Calculated properties

PdSnS4 (P2/m) by r2SCAN+rVV10 -> calculated dE_g^dir/d ln V 2.90 eV, bulk modulus B 27.6 GPa
C8H12N2S2Zn2 (Cmc21) by r2SCAN+rVV10 -> calculated dE_g^dir/d ln V -0.18 eV, bulk modulus B 26.1 GPa